Task: estimate the PBEsol result for the V_S× defect in rock-salt CdS (space group Fm-3m, cubic) (supercell of 32 atoms).
Answer: mean outward shift of the defect site's first shell of neighbours 0.076 Å and largest shift of a host atom 0.076 Å

Task: estimate the PBE result for the Sn_Si defect (next to 9 Si, 2 Ta and 3 W) in Si6Ta2W (space group C222, orthorhombic) (x_Sn = 16.7%).
Answer: density of states within about 0.4 eV of the Fermi level 0.270 states/eV per atom